First-principles data

LDA run on Cu3Ti [#221] (remark: doubtful) finished: arithmetic mean of the Voigt and Reuss shear moduli = 41.34 GPa, VRH-averaged elastic modulus E = 114.6 GPa, c11 = 192.9 GPa, c12 = 153.8 GPa, c44 = 67.88 GPa, ν_VRH = 0.386
PBEsol run on AuIrMo [#11], in the MoIrNi lattice finished: Debye temperature derived from elastic moduli = 430.6 K
r2SCAN+SOC run on Lu5Ru4In [P4/mmm] finished: cell volume per atom = 19.5 Å3/atom
HSE06 run on Cd6S5Te [#146], pressure: 4.5 GPa finished: computed smallest direct gap = 2.084 eV
r2SCAN run on Ta8Nb [#139] finished: computed VBM–CBM gap = 0.00 eV
r2SCAN+D3(BJ) run on AgAuS [C2/c] finished: electron effective mass = 0.13 m_e
HSE06 run on Zr3Ru3Si2Ge [P-62m], P-62m order with 50% unlike pairs finished: computed VBM–CBM gap = 0.00 eV
PBEsol run on CuNbO3 [C2/m], +1.5% uniaxial strain along [001] (remark: doubtful) finished: electron effective mass = 2.06 m_e
rev-vdW-DF2 run on LaHI2 [#194] (remark: doubtful) finished: electron effective mass = 1.30 m_e
PBEsol run on ZnMgCo4Hf2 [#38] finished: formation energy = -0.24 eV/atom
PET-OMat-S (machine-learned potential) run on Cr6ZrGe6 [#191] finished: arithmetic mean of the Voigt and Reuss shear moduli = 102.1 GPa, VRH-averaged elastic modulus E = 252.2 GPa, c11 = 276.5 GPa, c12 = 88.89 GPa, c13 = 88.90 GPa, c33 = 350.5 GPa
PBEsol+DMFT run on ZrNiGeAs [#129] finished: long-time d-shell moment in the paramagnet (maximum over sites) = 0.145 μB, largest equal-time local magnetic moment of any d shell = 0.982 μB, quasiparticle mass renormalisation = 1.263
PBEsol run on Al2Fe3Si [#164], biaxial ε∥ = +1%, (0001) plane finished: near-Fermi-level density of states (DOS, window half-width ≈ 0.2 eV) = 0.914 states/eV per atom, near-EF spin polarization = -37.79 %, highest spin moment of any atom = 0.393 μB, average of the two in-plane principal stresses (tension taken as positive) = 4.676 GPa
rMS-RPBEl run on FeNi [R-3m] finished: net magnetic moment μ = 1.70 μB/atom [expt.: Fe0.5Ni0.5 (alloy, Fm-3m): saturation moment per atom 1.56 μB (single crystal, 300 K, disordered, volume magnetization)]
AK13 run on CdSnSeTe [#186] finished: harmonic mean of the directional hole effective masses = 0.495 m_e
r2SCAN run on AlGa2N2P [#44], biaxial ε∥ = +1%, (010) plane finished: cell volume per atom = 13.9 Å3/atom